Computed values

interstitial H near the interface of Al2O3 on As-terminated In0.5Ga0.5As(001), 9.2 Å into the In0.5Ga0.5As from interface 1, the upper As-terminated (001) face of In0.5Ga0.5As against Al2O3, bonded to 1 As + 1 In at charge +1, bonded to 1 Ga at charge -1 by HSE06 (remark: one site in one model; this method missed its lab check) -> 75As isotropic hyperfine interaction at the main spin-bearing atom, charge state 0 392.4 MHz